{"formula": "LiCa2AgCl6", "sg": "R3", "xc": "AM05", "reciprocal of the direction-averaged inverse hole effective mass [mₑ]": 3.467}
{"formula": "chalcopyrite LiInTe2", "sg": "I-42d", "xc": "DFT-PBEsol", "reciprocal of the direction-averaged inverse hole effective mass [mₑ]": 0.356}
{"formula": "As2S2Se", "sg": "R-3m", "xc": "rev-vdW-DF2", "remark": "doubtful", "reciprocal of the direction-averaged inverse hole effective mass [mₑ]": 0.360}
{"formula": "CCl2F2 (dichlorodifluoromethane)", "sg": "Fdd2", "case": "pressurized to 3 GPa", "xc": "rev-vdW-DF2", "remark": "doubtful", "reciprocal of the direction-averaged inverse hole effective mass [mₑ]": 5.395}
{"formula": "NiPbH6", "sg": "R-3m", "xc": "optB88-vdW", "remark": "doubtful", "reciprocal of the direction-averaged inverse hole effective mass [mₑ]": 0.392}
{"formula": "KCs3I4", "sg": "Cmmm", "xc": "DFT-r2SCAN", "remark": "doubtful", "reciprocal of the direction-averaged inverse hole effective mass [mₑ]": 1.259}
{"formula": "Ba2BiTaO6", "sg": "R-3", "case": "+3.6% shear, axes [1-100] and [0001]", "xc": "DFT-HSE06", "remark": "doubtful", "reciprocal of the direction-averaged inverse hole effective mass [mₑ]": 0.398}
{"formula": "RbTaO3 (rubidium tantalate)", "sg": "Pm-3m", "xc": "r2SCAN+SOC", "remark": "doubtful", "reciprocal of the direction-averaged inverse hole effective mass [mₑ]": 1.451}
{"formula": "SiS2 (silicon disulfide)", "sg": "P6322", "xc": "DFT-PBEsol", "reciprocal of the direction-averaged inverse hole effective mass [mₑ]": 0.795}
{"formula": "BaCaCdP2", "sg": "Cmc21", "xc": "GLLB-SC", "reciprocal of the direction-averaged inverse hole effective mass [mₑ]": 0.384}
{"formula": "LaInSe3", "sg": "R3m", "xc": "r2SCAN+D3(BJ)", "reciprocal of the direction-averaged inverse hole effective mass [mₑ]": 0.968, "polycrystalline shear modulus in the Voigt-Reuss-Hill approximation [GPa]": 15.44, "Young's modulus E in the Hill approximation [GPa]": 39.98, "C11 [GPa]": 70.93, "C12 [GPa]": 25.38}
{"formula": "LaAlHfO5", "sg": "C2/c", "xc": "TASK", "reciprocal of the direction-averaged inverse hole effective mass [mₑ]": 2.646, "median of the optical transition energies [eV]": 11.00}